Computed values

compound	symmetry	system	functional	remark	result
Ba(SCN)2 (barium thiocyanate)	C2/c	hole carriers	r²SCAN+SOC	The holes are so heavy that they may hop rather than move in bands, which the calculation assumes	Seebeck coefficient at 600 K (doping 1e+18 per cm³) 817 μV/K; Seebeck coefficient at 600 K (doping 1e+19 per cm³) 619 μV/K; Seebeck coefficient at 600 K (doping 1e+20 per cm³) 421 μV/K; Seebeck coefficient at 600 K (doping 1e+21 per cm³) 225 μV/K
Ag2GeHgTe4	I-4	electrons as charge carriers	r²SCAN+SOC	The undoped crystal's own electrons and holes change the coefficient by 10 μV/K or more up to 10¹⁸ per cm³ at 300 K, up to 10¹⁹ at 600 K and up to 10²⁰ at 900 K, and the second set's often at heavier doping and lower temperature too. Those values hang on the gap, and on giving electrons and holes the same relaxation time. r2SCAN usually makes a gap too narrow. HSE06 gives these bands a gap of 0.33 eV	Seebeck coefficient at 600 K (doping 1e+18 per cm³) -82 μV/K; Seebeck coefficient at 600 K (doping 1e+19 per cm³) -138 μV/K; Seebeck coefficient at 600 K (doping 1e+20 per cm³) -119 μV/K
La2O9SiTi2	C2/m	hole carriers	HSE06+SOC	-	Seebeck coefficient at 600 K (doping 1e+18 per cm³) 739 μV/K; Seebeck coefficient at 600 K (doping 1e+19 per cm³) 540 μV/K; Seebeck coefficient at 600 K (doping 1e+20 per cm³) 342 μV/K; Seebeck coefficient at 600 K (doping 1e+21 per cm³) 150 μV/K
C10H8AgClN2	C2/c	hole carriers	HSE06+SOC	-	Seebeck coefficient at 600 K (doping 1e+18 per cm³) 747 μV/K; Seebeck coefficient at 600 K (doping 1e+19 per cm³) 548 μV/K; Seebeck coefficient at 600 K (doping 1e+20 per cm³) 349 μV/K; Seebeck coefficient at 600 K (doping 1e+21 per cm³) 143 μV/K